Compound  Space group  System  Theory  Remark  Result
BN  F4̄3m  diffusion of the Sn_{B}-V_{B} complex, path: the lowest for long-range travel, charge -2  DFT (PBEsol)  not checked against measurements  migration barrier 3.82 eV; migration volume (positive if pressure raises the barrier) 1.1 Å³; slope of the migration barrier with tensile biaxial strain in the (001) plane (minimum over orientations) -146 meV/%; slope of the migration barrier with tensile biaxial strain in the (001) plane (maximum over orientations) 170 meV/%; slope of the migration barrier with tensile strain under uniaxial stress along [110] (minimum over orientations) -134 meV/%; slope of the migration barrier with tensile strain under uniaxial stress along [110] (maximum over orientations) 123 meV/%
diffusion of the Si vacancy along the coincidence interface of Si-terminated NiSi2(111) with Ta-terminated WC-type TaN(0001)  -  matched at 7:12 surface cells, rotated by 10.9°, TaN strained by -1% and -1%  RPBE  the same calculation in r2SCAN missed its lab check; an idealized interface  migration barrier (along [-101]) 1.11 eV; migration barrier (along [1-21]) 1.11 eV; migration barrier in the easiest direction minus the bulk's -0.09 eV; migration barrier in the easiest direction minus the bulk's, plus the segregation energy -0.11 eV
WC  P-6m2  Ga migration by the interstitial mechanism  r2SCAN meta-GGA  not checked against measurements  migration barrier (within the (001) plane) 2.31 eV; upper bound on the migration barrier (in all three dimensions) 5.59 eV; solution energy at the highest saddle (against bulk Ga) 10.33 eV
TaN  P6̄m2  vacancy-assisted Rh migration, on N's site, paired with a vacancy of N  optB86b-vdW on r²SCAN geometries  not checked against measurements; activation energies built on it missed their lab check  migration barrier (within the (001) plane) 3.84 eV; upper bound on the migration barrier (in all three dimensions) 4.53 eV; top of the highest hop in which the guest moves (above the lowest guest-vacancy pair) 3.84 eV
Al₃Ni  Pnma  complex of one Ni atom on an Al site and one Al vacancy  DFT (PBEsol)  the same calculation in r2SCAN missed its lab check on diffusion in compounds; its lowest form is Ni vacancy plus 2 × Ni on Al's site; a lower path may exist; the path runs obliquely to this direction  migration barrier (along b) 1.24 eV; activation energy of diffusion, formation plus migration (along b, stoichiometric crystal at 300 °C) 3.58 eV; migration barrier counted from the lowest metastable state on its path (along b) 1.07 eV; saddle-point energy relative to the unreconstructed defect (along b) 0.99 eV
NbN  P6̄m2  vacancy-assisted Ti migration, on Nb's site, paired with a vacancy of Nb  PBEsol on r²SCAN geometries  not checked against measurements; activation energies built on it missed their lab check  migration barrier (within the (001) plane) 2.99 eV; upper bound on the migration barrier (in all three dimensions) 3.42 eV; top of the highest hop in which the guest moves (above the lowest guest-vacancy pair) 2.40 eV
ZrSi₂  Cmcm  vacancy-mediated Si self-diffusion, self-diffusion, axes c < a < b  r2SCAN meta-GGA  not checked against measurements; activation energies built on it missed their lab check  migration barrier (along [001]) 1.35 eV; upper bound on the migration barrier (in all three dimensions) 1.58 eV
Ta₂AlC  P6₃/mmc  vacancy-assisted Ca migration, starting from Ca on Al's site and a vacancy of Al, whose lowest pair has Ca moved to Ta's site  optB86b-vdW on r²SCAN geometries  not checked against measurements; an upper bound; activation energies built on it missed their lab check  migration barrier (within the (001) plane) 0.85 eV; top of the highest hop in which the guest moves (above the lowest guest-vacancy pair) 0.62 eV